* m-HfO<sub>2</sub>, La<sub>Hf</sub>, total magnetic moment 1 μB for q = 0 and 0 μB for q = -1: DD-r²SCAN (remark: such values missed their lab check) vertical optical emission energy, conduction band to defect, charge 0 before capture 3.74 eV
* beta-Si<sub>3</sub>N<sub>4</sub>, Hg<sub>Si</sub>, total magnetic moment 2 μB for q = 0 and 1 μB for q = -1: DFT-r2SCAN (remark: such energies were too low in their lab check) vertical optical emission energy, conduction band to defect, charge 0 before capture 4.05 eV, vertical hole photoionization energy of the defect in charge state 0 0.94 eV